Simulation summary

tetragonal AlGaS5 (I-4) | DFT (PBEsol) | lowest optical phonon at the zone centre (negative if imaginary) 113.5 cm⁻¹ | mean electronic relative permittivity 8.773 | long-wavelength refractive index (mean over directions) 2.962 | birefringence (extraordinary less ordinary index) -0.665